First-principles data

## bare W(110) vs. a-SiO$_2$ (4.1 OH/nm²), initial uptake of (cyclopentadienyl)tris(dimethylamido)hafnium after the inhibitor pyrrole (100 Pa; a full layer wherever it stays), precursor partial pressure 10 Pa
transition-state theory on optB88-vdW//r2SCAN+rVV10 (no better than guessing on published processes) results
remark: r2SCAN+rVV10 missed its lab check on sticking probabilities; first steps on ideal surfaces, not a film's selectivity; one patch of a glass that a learned potential made; the slab has a lower form; this approach missed its lab check on selectivity; uptake on SiO2 is rough; uptake on W(110) is rough
log10 of the uptake rate on W(110) over that on SiO2 (150 °C): -12.5
log10 of the uptake rate on W(110) over that on SiO2 (250 °C): -12.2
log10 of the uptake rate on W(110) over that on SiO2 (350 °C): -12.0